Computed values

| Formula | Symmetry | Functional | Result |
|---|---|---|---|
| V$_{4}$W$_{4}$Cr | I4/mmm, tetragonal | r2SCAN | modulus of elasticity in shear 71.5 GPa; Young's modulus 196 GPa; ν 0.37; ρ 12.9 g/cm^3; bulk modulus (K) 257 GPa; universal anisotropy index A^U 0.78 |
| LiCaSbCl$_{6}$ | P$\bar{3}$1c, trigonal | r2SCAN+rVV10 | Sb 5s orbital occupancy per atom 2.0; VBM-referenced center of mass of the occupied Sb 5s partial DOS -7.10 eV; Sb 5p orbital occupancy per atom 1.9; Cl 3p orbital occupancy per atom 5.6; VBM-referenced center of mass of the occupied Cl 3p partial DOS -2.27 eV |
| La$_{5}$Si$_{2}$ | C2/c, monoclinic | r2SCAN | avg. Bader vol. (La) 31.3 Å3; avg. Bader vol. (Si) 34.3 Å3 |
| HfNb$_{2}$Sb | Cmcm, orthorhombic | r2SCAN | second-order elastic constant C$_{11}$ 188 GPa; second-order elastic constant C$_{12}$ 137 GPa; second-order elastic constant C$_{13}$ 135 GPa; second-order elastic constant C$_{22}$ 241 GPa; second-order elastic constant C$_{23}$ 102 GPa; second-order elastic constant C$_{33}$ 201 GPa |
| Sr$_{2}$Cu$_{3}$O$_{5}$ | Cmmm, orthorhombic | r2SCAN | modulus of elasticity in shear 58.1 GPa; Young's modulus 149 GPa; ν 0.29; ρ 5.63 g/cm^3; bulk modulus (K) 103 GPa; universal anisotropy index A^U 2.2 |
| CaPt$_{2}$Zn$_{3}$ | P6/mmm, hexagonal | r2SCAN | 400–700 nm absorption cross section per volume of a sphere in water in the small-particle limit 30 μm²/μm³; 700–1350 nm absorption cross section per volume of a sphere in water in the small-particle limit 4.2 μm²/μm³ |
| Ti$_{2}$PdZn$_{8}$ | C2/m, monoclinic | r2SCAN | net magnetization 0.00 μ_B/atom |
| Ca2Au3Ga | Cm | r2SCAN | formation energy per atom -0.77 eV atom⁻¹ |
| Sr$_{2}$CaNpN$_{4}$ | Fmm2, orthorhombic | r2SCAN | Sr-site V$_{zz}$ -4.99 ×10²¹ V/m²; EFG asymmetry parameter η at the Sr site 0.00; modulus of the strontium nuclear quadrupole coupling e²Qq/h 36.8 MHz; position of the highest-frequency peak in the strontium NQR spectrum 6.13 MHz; Ca-site V$_{zz}$ 10.5 ×10²¹ V/m²; EFG asymmetry parameter η at the Ca site 0.01 |
| Mo$_{2}$Ir$_{3}$B$_{5}$ | Imm2, orthorhombic | r2SCAN | B$_{0}$ 311 GPa |
| Nb3CoAl3Ge2 | P-62m | r2SCAN | ⟨q$_{Bader}$⟩(Nb) 0.80 e; ⟨q$_{Bader}$⟩(Co) -3.25 e; ⟨q$_{Bader}$⟩(Al) 1.63 e; ⟨q$_{Bader}$⟩(Ge) -2.02 e |
| Ba3Si2As4 | C2/c | r2SCAN+rVV10 | hole effective mass m$_{h}$* at 7° from [100] 1.2 m0; hole effective mass along the b axis 2.2 m0; hole effective mass m$_{h}$* at 7° from the (001) normal 2.3 m0 |
| Al3CrO6 | R3 | r2SCAN+U | m$_{n}$* parallel to the (001) plane 30 m0; electron effective mass along c 20 m0 |
| Rb$_{2}$DyErSe$_{4}$ | P2/m, monoclinic | r2SCAN+rVV10 | d$_{NN}$(Er–Se) 2.85 angstrom; d$_{NN}$(Dy–Se) 2.87 angstrom; d$_{NN}$(Rb–Se) 3.39 angstrom |
| BaRuSbO6 | P312 | r2SCAN | magnitude of the Ru spin magnetic moment with spin-orbit coupling 1.57 Bohr magnetons |
| GaRhS$_{3}$ | Pnma, orthorhombic | r2SCAN | second-order elastic constant C$_{44}$ 22.8 GPa; second-order elastic constant C$_{55}$ 34.1 GPa; second-order elastic constant C$_{66}$ 21.9 GPa |